- corundum (Al<sub>2</sub>O<sub>3</sub>), tungsten incorporated on the aluminum sublattice (W<sub>Al</sub>), total magnetization (μB): 1 for q = -2, 0 for q = -3: HISS (remark: one charge is never the lowest (negative U); a lower state was found; such values missed their lab check) relaxation energy in charge state -2, from the equilibrium geometry of charge state -3 1.86 eV, relaxation energy in charge state -3, from the equilibrium geometry of charge state -2 1.65 eV